Computed values

* the gas-phase ligand exchange Al(CH3)2Cl + BBr3 → Al(CH3)BrCl + BBr2CH3: transition-state theory with Eckart tunneling on PW6B95-D3(BJ)//ωB97X-D3(BJ) (remark: not checked against measurements) log10 of the rate constant in cm³ molecule⁻¹ s⁻¹ (100 °C, high-pressure limit) -17.0, log10 of the rate constant in cm³ molecule⁻¹ s⁻¹ (200 °C, high-pressure limit) -16.6, log10 of the rate constant in cm³ molecule⁻¹ s⁻¹ (300 °C, high-pressure limit) -16.4, log10 of the rate constant in cm³ molecule⁻¹ s⁻¹ (400 °C, high-pressure limit) -16.1
* TiSi2 [Cmcm, no. 63], free-standing (010) nanofilm (thickness 2.25 nm), 16 atomic layers, both faces Si-terminated and cut 1.99 Å above the next Ti layer: DFT (r2SCAN) (remark: this method missed its lab check on elements' work functions) work function 5.23 eV
* transition-state structure for O diffusing into the Pd(111) slab, the most weakly bound atom of an adsorbed layer of 10.1 O atoms/nm² (6 per cell), with the others left on the surface, between its most stable site up to 2.15 Å deep and that 2.15 to 4.3 Å deep: rev-vdW-DF2 (remark: the saddle leads to a state with another adatom moved) height of O above the clean surface's top atoms -1.91 Å, distance from O to the nearest Pd 1.92 Å, distance from O to the nearest other O of the layer 3.85 Å, Bader charge of O -0.70 e
* (110) surface of ZnF2, reaction Zn* + F* + CH3COOH(g) → Zn(CH3COO)* + HF(g) at a top Zn atom (originally bonded to 5 F), 1.65 nm² cell: HSE06-D3(BJ)//r2SCAN+rVV10 (remark: not checked against measurements) reaction energy of the ligand's uptake -0.65 eV